With DFT (PBEsol), we obtain for SrLa2ZrO6 [R3] a formation energy from the elements of -3.4 eV/atom.
Calculations on an atomically thin sheet of W₂Se₃Te [Pm, monoclinic] (1 layer) with HSE12s yield a theoretical band gap of 0.3 eV.